Compound  System  Theory  Total spin population on the Al atoms [electrons]  Total spin population on the B atoms [electrons]  Total spin population on the Ga atoms [electrons]  Total spin population on the N atoms [electrons]
w-aluminum nitride  substitutional B on the Al site paired with substitutional Ga on the Al site, charge +1, spin 1/2, about C1 symmetry  r2SCAN on HSE06 geometries  0.01  0.00  0.00  0.99